DFT-r2SCAN predicts that AgInGa11 intermetallic (space group C2/m) has a perceptual lightness L* of 94, an a* value of 0.00, a b* of 0.00 and a CIE 1976 a,b chroma of 0.00.
DFT-r2SCAN predicts that AuInAs2 (gold indium arsenide) (space group P2/m) has a perceptual lightness L* of 84, an a* value of -1, a b* of 2 and a CIE 1976 a,b chroma of 2.
DFT-r2SCAN predicts that ZrTi5C6 (zirconium titanium carbide) (space group C2/m) has a perceptual lightness L* of 73, an a* value of 1, a b* of 0.00 and a CIE 1976 a,b chroma of 1.
DFT-r2SCAN gives Rh3In intermetallic (space group I4/mmm) a perceptual lightness L* of 86, an a* value of 1, a b* of 0.00 and a CIE 1976 a,b chroma of 1.
DFT-r2SCAN predicts that HoPd2Si2 (holmium palladium silicide) (space group I4/mmm) has a perceptual lightness L* of 78, an a* value of 3, a b* of 11 and a CIE 1976 a,b chroma of 12.
r²SCAN+rVV10 gives BaIrSb (barium iridium antimonide) (space group P2_13) a perceptual lightness L* of 77, an a* value of -6, a b* of 3 and a CIE 1976 a,b chroma of 7.
DFT-r2SCAN gives Ba2B12H12 (space group Fm-3) a perceptual lightness L* of 33, an a* value of -3, a b* of 11 and a CIE 1976 a,b chroma of 11.
DFT-r2SCAN gives La3YSn12 intermetallic (space group P4/mmm) a perceptual lightness L* of 88, an a* value of -1, a b* of 3 and a CIE 1976 a,b chroma of 3.
DFT-r2SCAN predicts that NbVSn intermetallic (space group I4mm) has a perceptual lightness L* of 79, an a* value of -1, a b* of 2 and a CIE 1976 a,b chroma of 2.
DFT-r2SCAN gives La6NiGa2 (space group P-62m) a perceptual lightness L* of 84, an a* value of 2, a b* of 2 and a CIE 1976 a,b chroma of 3.
DFT-r2SCAN gives Sr2AgSi (strontium silver silicide) (space group P2_1/m) a perceptual lightness L* of 74, an a* value of 5, a b* of 7 and a CIE 1976 a,b chroma of 9.
DFT-r2SCAN predicts that YRu2Si2 (yttrium ruthenium silicide) (space group I4/mmm) has a perceptual lightness L* of 74, an a* value of -3, a b* of 9 and a CIE 1976 a,b chroma of 9.
DFT-r2SCAN gives AgZnAl6 intermetallic (space group Amm2) a perceptual lightness L* of 93, an a* value of 1, a b* of -1 and a CIE 1976 a,b chroma of 2.
DFT-r2SCAN predicts that VMo5Al2 intermetallic (space group P-4m2) has a perceptual lightness L* of 81, an a* value of 1, a b* of 1 and a CIE 1976 a,b chroma of 1.
DFT-r2SCAN predicts that Mg2Ni3Ge2 (magnesium nickel germanide) (space group R3m) has a perceptual lightness L* of 72, an a* value of 3, a b* of 14 and a CIE 1976 a,b chroma of 14.
DFT-r2SCAN predicts that Ni5CuSi3 (nickel copper silicide) (space group P6_3/mcm) has a perceptual lightness L* of 72, an a* value of 0.00, a b* of 4 and a CIE 1976 a,b chroma of 4.